Crystal & System & Theory & Remark & Infrared intensity per cell for polarization perpendicular to the surface [km/mol] \\
\hline
Si(001)-(2×1) surface terminated with hydrogen except at the reaction site & band of the twist of SiH2 bonded to two Si (one mode per cell) at the reacting site before the step Cl* + H* → HCl(g) (with both atoms from the first of two neighbouring top atoms that aren't dimerised (SiH-Cl and SiH-H); each site atom also has an outer H), in-plane cell area of 2.4 nm² & DFT-PBEsol & not checked against measurements & 0.0 \\
hydroxylated α-Al$_{2}$O$_{3}$(0001) surface with 15.3 bridging OH groups per nm² & band of the Mo-F stretch of F bonded to Mo (mixed with the bend of OH bonded to two Al; the higher in wavenumber of 2 such; one mode per cell) at the reacting site after the step O-H* + MoF6 → O-MoF5* + HF, in-plane cell area of 1.4 nm² & rev-vdW-DF2 & not checked against measurements; the product may have lower forms & 82 \\